r²SCAN+rVV10 gives KAg₂BaTe₄ (space group I4mm, #107) a bulk modulus of 33 GPa.

r2SCAN predicts that TiIrSn (space group C2/m, #12) has a V/N of 19.2 Å3/atom.

r²SCAN+rVV10 predicts that rubidium hexafluorotantalate (space group R-3, #148) has a V/N of 15.4 Å3/atom.

r2SCAN gives Sc₂ZnGa (space group I4/mmm, #139) a V/N of 18.5 Å3/atom.

r2SCAN gives Ti₂WCrOs₄ (space group I4/mmm, #139) a V/N of 14.5 Å3/atom.

HSE06 predicts that K2PtBr6 (space group P21/c) has a calculated min. direct gap of 2.35 eV.

r²SCAN+rVV10 predicts that TlSnF3 (space group Cmcm) has a density of 6.51 g/cm³ and a cohesive energy (E_coh) of 3.94 eV per atom.

r²SCAN+U gives Ba2VF6 (space group I4/mmm) a density of 5.24 g/cm³ and an energy above the convex hull of competing phases of 12 meV atom⁻¹.

r²SCAN+rVV10 gives chloryl fluoride (space group P-1, #2) a V/N of 14.9 Å3/atom.

r2SCAN predicts that K₂Sr(SeO₄)₂ (space group R-3m, #166) has a net magnetization of 0.00 μ_B/atom.

r2SCAN predicts that Ca2Mg2Cu15 (space group R-3m) has a density of 6.67 g/cm³, an energy above the convex hull of competing phases of 40 meV atom⁻¹, a cohesive energy (E_coh) of 3.55 eV per atom and a density of states at the Fermi energy of 0.36 per eV per atom.

r2SCAN predicts that VMnB₈ (space group C2/m, #12) has an E_form of -0.29 eV per atom.